* m-HfO2(001)/a-SiO2 heterostructure, O atom (bonded to 2 Si at 1.62 to 1.64 Å with an angle of 135°; 5.5 Å from the defect's centre; 3.7 Å into the amorphous SiO2 from the interface) at an O vacancy (charge -1; spin moment 1 μB; 0.5 Å into the monoclinic HfO2 from the interface) in a stack: PBEsol ΔSCF on HSE06 geometries (remark: atoms' shifts narrowly missed their lab check; one small model of the interface; the mean of any spin-split line; includes this model's interface dipole) core-level O 1s binding-energy shift (relative to the mean line inside the monoclinic HfO2 without the defect) 1.29 eV
* amorphous InGaZnO4 (cooled at 270 K/ps), O atom (neighbours Zn at 1.96 Å (which has 4 O), Zn at 1.97 Å (3 O), Ga at 2.11 Å (5 O), In at 2.19 Å (6 O); 3.38 Å from the defect) at an O vacancy holding one H (charge -1; as H on metal; the missing O was bonded to 1 In, 1 Ga and 2 Zn; nearest metals Ga at 1.9 Å, Zn at 2.1 Å, In at 2.3 Å, Ga at 2.4 Å and Zn at 2.5 Å): LAK ΔSCF on r2SCAN geometries (remark: not checked against measurements; a learned potential made the glass; metals trap two of the electrons, and in HSE06 such forms are almost never as stable as charge +1; without the cell's charged background, about 0.2 eV higher per unit of positive charge) core-level O 1s binding-energy shift (relative to its element's mean in the defect-free film) 0.01 eV
* SiO2 on the polar faces of 4H-SiC, O atom (bonded to 1 Si at 1.53 Å; 0.0 Å from the defect's centre; 3.4 Å into the amorphous SiO2 from the interface at the Si face (0001) of 4H-SiC) at an O dangling bond (backed by one Si) (charge -1; 3.4 Å into the amorphous SiO2 from the interface at the Si face (0001) of 4H-SiC) in a stack: PBEsol ΔSCF on HSE06 geometries (remark: atoms' shifts narrowly missed their lab check; one small model of the interface) core-level O 1s binding-energy shift (relative to the same atom without the defect) -4.54 eV, initial-state part of the O 1s shift (relative to the same atom without the defect) -3.68 eV, final-state (screening) part of the O 1s shift (relative to the same atom without the defect) -0.86 eV
* amorphous indium gallium zinc oxide with an atomic ratio of In:Ga:Zn = 2:1:1, O atom (of a hydroxyl; neighbours Zn at 1.98 Å (which has 5 O), In at 2.06 Å (5 O); H at 0.985 Å; 0.98 Å from the defect) at interstitial H (charge +1; as a hydroxyl; nearest metals Zn at 2.5 Å, In at 2.5 Å, In at 2.6 Å, Ga at 2.7 Å and In at 3.1 Å): LAK ΔSCF on r2SCAN geometries (remark: a learned potential made the glass; without the cell's charged background, about 0.2 eV higher per unit of positive charge) core-level O 1s binding-energy shift (relative to its element's mean in the defect-free film) 1.10 eV
* α-quartz SiO2 (space group P3_221), complex of a fluorine-for-oxygen substitution and the oxygen vacancy, charge -1, atom: O with 2 Si at 1.59 to 1.75 Å, 2.4 Å from the defect: r2SCAN ΔSCF (remark: such values missed their lab check) core-level O 1s binding-energy shift (relative to the perfect crystal) -2.30 eV, initial-state part of the O 1s shift (relative to the perfect crystal) -1.88 eV, final-state (screening) part of the O 1s shift (relative to the perfect crystal) -0.42 eV
* bixbyite In2O3 (space group Ia-3), Si on In's site next to interstitial O, charge -1, on the In site with 6 O at 2.13 to 2.23 Å, atom: O with 1 Si at 1.63 Å and 3 In at 2.15 to 2.37 Å, part of the defect: PBEsol ΔSCF on r2SCAN geometries (remark: such values missed their lab check) core-level O 1s binding-energy shift (relative to the perfect crystal) -0.07 eV
* amorphous indium gallium zinc oxide with an atomic ratio of In:Ga:Zn = 3:2:1, O atom (neighbours Ga at 1.92 Å (which has 5 O), In at 2.09 Å (5 O), In at 2.16 Å (6 O), In at 2.47 Å (5 O); 3.69 Å from the defect) at an O vacancy (charge +2; the missing O was bonded to 2 In and 2 Ga; nearest metals In at 2.2 Å, Ga at 2.2 Å, Ga at 2.3 Å, In at 2.4 Å and In at 3.0 Å): HSE06 ΔSCF on r2SCAN geometries (remark: not checked against measurements; a learned potential made the glass; includes a lasting rearrangement of the glass; without the cell's charged background, about 0.2 eV higher per unit of positive charge) core-level O 1s binding-energy shift (relative to its element's mean in the defect-free film) -0.32 eV
* ordered Hf0.5Zr0.5O2 (space group Pc), complex of a silicon-for-hafnium substitution and an oxygen interstitial, polar orthorhombic phase, Hf and Zr in alternate (001) planes, charge -2, on the O site with 2 Hf at 2.04 to 2.13 Å and 1 Zr at 2.17 Å and the O site with 2 Zr at 2.03 to 2.16 Å and 1 Hf at 2.13 Å, atom: O with 1 Si at 1.66 Å, 1 Hf at 2.18 Å and 1 Zr at 2.24 Å, part of the defect: r2SCAN ΔSCF (remark: such values missed their lab check) core-level O 1s binding-energy shift (relative to the mean over O's sites in the perfect crystal) -0.14 eV, initial-state part of the O 1s shift (relative to the mean over O's sites in the perfect crystal) -0.55 eV, final-state (screening) part of the O 1s shift (relative to the mean over O's sites in the perfect crystal) 0.41 eV
* amorphous indium gallium zinc oxide with an atomic ratio of In:Ga:Zn = 3:1:2, O atom (neighbours Ga at 1.90 Å (which has 4 O), Zn at 1.96 Å (3 O), Zn at 2.08 Å (4 O), In at 2.26 Å (5 O); 2.98 Å from the defect) at an O vacancy (charge +2; the missing O was bonded to 1 In and 2 Zn; nearest metals Zn at 2.2 Å, In at 2.6 Å, Zn at 2.9 Å, Zn at 3.2 Å and In at 3.2 Å): r2SCAN ΔSCF (remark: not checked against measurements; a learned potential made the glass; without the cell's charged background, about 0.2 eV higher per unit of positive charge) core-level O 1s binding-energy shift (relative to its element's mean in the defect-free film) 1.21 eV
* amorphous indium gallium zinc oxide with an atomic ratio of In:Ga:Zn = 2:1:3, O atom (neighbours Ga at 1.90 Å (which has 5 O), In at 2.04 Å (5 O), In at 2.15 Å (6 O), Zn at 2.36 Å (4 O); 2.34 Å from the defect) at interstitial H (charge -1; as H on metal; nearest metals Zn at 1.6 Å, Zn at 1.7 Å, In at 2.9 Å, In at 3.1 Å and Zn at 3.3 Å): LAK ΔSCF on r2SCAN geometries (remark: not checked against measurements; a learned potential made the glass; usually not the lowest form at this charge; without the cell's charged background, about 0.2 eV higher per unit of positive charge) core-level O 1s binding-energy shift (relative to its element's mean in the defect-free film) -0.14 eV
* amorphous oxide of In and Zn in the atomic ratio 1:5, O atom (neighbours Zn at 1.94 Å (which has 4 O), Zn at 2.00 Å (4 O), Zn at 2.09 Å (5 O), In at 2.17 Å (5 O)), quenched structure 2, no defects: LAK ΔSCF on r2SCAN geometries (remark: not checked against measurements; a learned potential made the glass) core-level O 1s binding-energy shift (relative to its element's mean in the defect-free film) 0.16 eV
* alpha-Al2O3 (space group R-3c), aluminum interstitial, charge -1, atom: O with 4 Al at 1.82 to 1.95 Å and 2 O at 2.32 to 2.38 Å, 1.9 Å from the defect: PBEsol ΔSCF on r2SCAN geometries (remark: such values missed their lab check) core-level O 1s binding-energy shift (relative to the perfect crystal) -1.30 eV
* amorphous indium gallium zinc oxide with an atomic ratio of In:Ga:Zn = 1:3:6, O atom (of a hydroxyl; neighbours Zn at 1.92 Å (which has 3 O), Zn at 2.04 Å (5 O); H at 0.990 Å; 0.99 Å from the defect) at an O vacancy holding two H (charge +2; as one H on metal and a hydroxyl; the missing O was bonded to 1 In, 1 Ga and 2 Zn; nearest metals Ga at 1.9 Å, Zn at 2.0 Å, Zn at 2.2 Å, In at 3.1 Å and Ga at 3.5 Å): r2SCAN ΔSCF (remark: a learned potential made the glass; without the cell's charged background, about 0.2 eV higher per unit of positive charge) core-level O 1s binding-energy shift (relative to its element's mean in the defect-free film) 1.00 eV
* Mo(110)-(2×1) with 0.5 ML of O in threefold hollow sites, O atom (bonded to C and Hf, and to Mo of the surface) of intact adsorbed Hf(OMe)4, surface coverage 0.89 nm⁻²: RPBE ΔSCF on r2SCAN+rVV10 geometries (remark: not checked against measurements) core-level O 1s binding-energy shift (relative to O bonded to C and Hf in gaseous Hf(OMe)4, after adding the adsorbate-free surface's work function) -0.37 eV
* amorphous InGa3Zn2O8 capped with amorphous HfO2, O atom (bonded to 2 Ga at 1.81 to 1.88 Å and 1 Zn at 1.93 Å; 3.2 Å from the defect's centre; 5.6 Å into the amorphous InGa3Zn2O8 from the interface) at an O vacancy with added N (charge -1; 6.2 Å into the amorphous InGa3Zn2O8 from the interface) in a stack: r2SCAN ΔSCF on HSE06 geometries (remark: atoms' shifts narrowly missed their lab check; one small model of the interface; includes a wider rearrangement of the stack) core-level O 1s binding-energy shift (relative to the same atom without the defect) -0.35 eV
* Ga2O3 in the amorphous state, O atom (neighbours Ga at 1.86 Å (which has 4 O), Ga at 1.91 Å (4 O), Ga at 2.03 Å (5 O); 3.89 Å from the defect) at interstitial H (charge -1; as H on metal; nearest metals Ga at 1.6 Å, Ga at 1.9 Å, Ga at 2.8 Å, Ga at 2.9 Å and Ga at 2.9 Å): HSE06 ΔSCF on r2SCAN geometries (remark: not checked against measurements; a learned potential made the glass; usually not the lowest form at this charge; without the cell's charged background, about 0.2 eV higher per unit of positive charge) core-level O 1s binding-energy shift (relative to its element's mean in the defect-free film) -0.26 eV
* interface model of orthorhombic Hf0.5Zr0.5O2(100) on a-Al2O3, O atom (bonded to 2 Al at 1.84 to 1.99 Å, 1 Zr at 2.13 Å and 1 Hf at 2.25 Å; at the interface) in a stack: HSE06 ΔSCF (remark: atoms' shifts narrowly missed their lab check; one small model of the interface; the alloy is an ordered stand-in) core-level O 1s binding-energy shift (relative to the mean line inside the orthorhombic Hf0.5Zr0.5O2) 0.95 eV
* clean Ge(100)-p(2×2) with buckled dimers, O atom (bonded to 2 Ge of the surface) of reacted O2 (split into 2 × O (on Ge)), surface coverage 0.78 nm⁻²: HSE06 ΔSCF on r2SCAN+rVV10 geometries (remark: not checked against measurements; other products may be lower) core-level O 1s binding-energy shift (relative to O bonded to 2 H in gaseous H2O) -5.43 eV
* cubic Y2O3 (space group Ia-3), complex of an oxygen interstitial and an oxygen interstitial, charge -2, atom: O with 1 O at 1.49 Å and 3 Y at 2.21 to 2.40 Å, part of the defect: r2SCAN ΔSCF (remark: such values missed their lab check) core-level O 1s binding-energy shift (relative to the perfect crystal) 2.14 eV, initial-state part of the O 1s shift (relative to the perfect crystal) 1.91 eV, final-state (screening) part of the O 1s shift (relative to the perfect crystal) 0.23 eV
* Si(100)-(2×1) with the dangling bond of every dimer atom saturated by one H, O atom (in C5H6F3O2; bonded to H and C; donating an H bond to O) of reacted trifluoroacetylacetone (enol) (turned into C5H6F3O2 (with H from the slab, on Si)), surface coverage 0.85 nm⁻²: r2SCAN ΔSCF on r2SCAN+rVV10 geometries (remark: not checked against measurements; other products may be lower) core-level O 1s binding-energy shift (relative to O bonded to C in gaseous Htfac) -0.39 eV, initial-state part of the O 1s shift (relative to O bonded to C in gaseous Htfac) 0.16 eV, final-state (screening) part of the O 1s shift (relative to O bonded to C in gaseous Htfac) -0.55 eV
* amorphous indium gallium zinc oxide with an atomic ratio of In:Ga:Zn = 2:2:1, O atom (of a hydroxyl; neighbours In at 2.09 Å (which has 5 O), In at 2.28 Å (6 O); H at 0.977 Å; 0.98 Å from the defect) at interstitial H (charge +1; as a hydroxyl; nearest metals In at 2.4 Å, In at 2.6 Å, Ga at 2.7 Å, In at 3.1 Å and In at 3.3 Å): HSE06 ΔSCF on r2SCAN geometries (remark: a learned potential made the glass; includes a lasting rearrangement of the glass; without the cell's charged background, about 0.2 eV higher per unit of positive charge) core-level O 1s binding-energy shift (relative to its element's mean in the defect-free film) 1.00 eV
* amorphous HfO2 capacitor with TiN(001) electrodes, O atom (bonded to 3 Hf at 1.95 to 2.19 Å; 2.3 Å from the defect's centre; 3.9 Å into the amorphous HfO2 from the electrode's outer plane) at interstitial O (1.7 Å into the amorphous HfO2 from the electrode's outer plane) in a stack: r2SCAN ΔSCF (remark: atoms' shifts narrowly missed their lab check; one small model of the interface; the stack has a lower, rebuilt form; includes a wider rearrangement of the stack; atoms move off their sites; the shift's zero is unsure by a few tenths of an eV) core-level O 1s binding-energy shift (relative to the mean line 3 to 5.5 Å from the metal in the amorphous HfO2 without the defect) -0.68 eV
* HfO2/SiO2 on Si(001), O atom (bonded to 2 Si at 1.65 to 1.66 Å with an angle of 139°; 2.6 Å from the defect's centre; 2.9 Å into the amorphous SiO2 from the Si/SiO2 interface at the channel's upper face) at an O vacancy (charge 0; 2.2 Å into the amorphous SiO2 from the Si/SiO2 interface at the channel's upper face) in a stack: PBEsol ΔSCF on HSE06 geometries (remark: atoms' shifts narrowly missed their lab check; one small model of the interface) core-level O 1s binding-energy shift (relative to the same atom without the defect) -0.38 eV, initial-state part of the O 1s shift (relative to the same atom without the defect) -0.08 eV, final-state (screening) part of the O 1s shift (relative to the same atom without the defect) -0.30 eV
* amorphous HfO2 bearing 6.7 OH groups per square nanometer, O atom (in CH2O; bonded to C, and to 2 Hf of the surface) of reacted HCHO (turned into CH3O2 (with OH from the slab, on Hf)), surface coverage 0.84 nm⁻²: HSE06 ΔSCF on r2SCAN+rVV10 geometries (remark: not checked against measurements; one small patch, and a learned potential made the glass; other products may be lower) core-level O 1s binding-energy shift (relative to O bonded to C in gaseous HCHO) -3.69 eV
* Ir(111) (clean surface), O atom (bonded to Mo) of intact adsorbed MoO2Cl2, surface coverage 0.98 nm⁻²: RPBE ΔSCF on r2SCAN+rVV10 geometries (remark: not checked against measurements; partly dissociated, with a bond stretched by over 18%; at best metastable, as a reacted form is lower) core-level O 1s binding-energy shift (relative to O bonded to Mo in gaseous MoO2Cl2, after adding the adsorbate-free surface's work function) -3.35 eV
* ZnO, complex of a silver-for-zinc substitution and the oxygen vacancy, charge +1, atom: O with 3 Zn at 1.93 to 1.94 Å and 1 Ag at 2.28 Å, 2.3 Å from the defect: HSE06 ΔSCF on r2SCAN geometries (remark: such values missed their lab check) core-level O 1s binding-energy shift (relative to the perfect crystal) -0.26 eV
* amorphous indium gallium zinc oxide with an atomic ratio of In:Ga:Zn = 2:1:2, O atom (neighbours Ga at 1.84 Å (which has 4 O), Zn at 1.98 Å (4 O), Zn at 2.05 Å (3 O), Zn at 2.08 Å (4 O); 2.99 Å from the defect) at an O vacancy holding two H (charge 0; as two H on metals; the missing O was bonded to 1 In, 1 Ga and 2 Zn; nearest metals Zn at 2.0 Å, Zn at 2.0 Å, Ga at 2.5 Å, In at 2.8 Å and Zn at 3.1 Å): HSE06 ΔSCF on r2SCAN geometries (remark: not checked against measurements; a learned potential made the glass; includes a lasting rearrangement of the glass) core-level O 1s binding-energy shift (relative to its element's mean in the defect-free film) 0.75 eV
* amorphous oxide of In and Ga in the atomic ratio 1:1, O atom (of a hydroxyl; neighbours Ga at 2.06 Å (which has 5 O), In at 2.25 Å (5 O); H at 0.980 Å; 0.98 Å from the defect) at interstitial H (charge -1; as a hydroxyl; nearest metals Ga at 2.5 Å, In at 2.6 Å, Ga at 2.8 Å, In at 3.2 Å and In at 3.3 Å): HSE06 ΔSCF on r2SCAN geometries (remark: a learned potential made the glass; metals trap two of the electrons, and in HSE06 such forms are almost never as stable as charge +1; without the cell's charged background, about 0.2 eV higher per unit of positive charge) core-level O 1s binding-energy shift (relative to its element's mean in the defect-free film) 0.33 eV
* amorphous InGa3Zn2O8 capped with amorphous Al2O3, O atom (bonded to 3 Al at 1.74 to 1.99 Å; 2.5 Å from the defect's centre; 5.3 Å into the amorphous Al2O3 from the interface) at an O vacancy (charge +2; 5.2 Å into the amorphous Al2O3 from the interface) in a stack: PBEsol ΔSCF on HSE06 geometries (remark: atoms' shifts narrowly missed their lab check; one small model of the interface) core-level O 1s binding-energy shift (relative to the same atom without the defect) 0.89 eV, initial-state part of the O 1s shift (relative to the same atom without the defect) 1.07 eV, final-state (screening) part of the O 1s shift (relative to the same atom without the defect) -0.18 eV
* amorphous oxide of In and Zn in the atomic ratio 2:1, O atom (neighbours In at 2.07 Å (which has 5 O), In at 2.12 Å (6 O), In at 2.14 Å (5 O), In at 2.45 Å (5 O); 2.38 Å from the defect) at an O vacancy holding one H (charge +1; as H on metal; the missing O was bonded to 3 In and 1 Zn; nearest metals Zn at 1.8 Å, In at 2.1 Å, In at 2.3 Å, In at 2.6 Å and In at 3.4 Å): r2SCAN ΔSCF (remark: not checked against measurements; a learned potential made the glass; without the cell's charged background, about 0.2 eV higher per unit of positive charge) core-level O 1s binding-energy shift (relative to its element's mean in the defect-free film) 0.00 eV
* adsorbate-free cubic-phase TaN(100) with structural distortion, O atom (in OH; bonded to H, and to Ta of the surface) of reacted H2O (split into OH (on Ta) and H (on N)), surface coverage 0.65 nm⁻²: r2SCAN ΔSCF on r2SCAN+rVV10 geometries (remark: not checked against measurements; the thin slab distorts; the surface is metastable, as it has a lower form; the slab is probably too thin, so it may be 0.4 eV off; other products may be lower) core-level O 1s binding-energy shift (relative to O bonded to 2 H in gaseous H2O, after adding the adsorbate-free surface's work function) -5.07 eV, initial-state part of the O 1s shift (relative to O bonded to 2 H in gaseous H2O, after adding the adsorbate-free surface's work function) -0.57 eV, final-state (screening) part of the O 1s shift (relative to O bonded to 2 H in gaseous H2O, after adding the adsorbate-free surface's work function) -4.50 eV
* amorphous oxide of Ga and Zn in the atomic ratio 1:5, O atom (neighbours Ga at 1.90 Å (which has 4 O), Zn at 1.96 Å (4 O), Zn at 2.04 Å (4 O), Zn at 2.05 Å (4 O); 2.46 Å from the defect) at interstitial H (charge -1; as H on metal; nearest metals Ga at 1.6 Å, Zn at 2.0 Å, Zn at 2.8 Å, Zn at 2.9 Å and Zn at 3.1 Å): r2SCAN ΔSCF (remark: not checked against measurements; a learned potential made the glass; usually not the lowest form at this charge; includes a lasting rearrangement of the glass; without the cell's charged background, about 0.2 eV higher per unit of positive charge) core-level O 1s binding-energy shift (relative to its element's mean in the defect-free film) 0.15 eV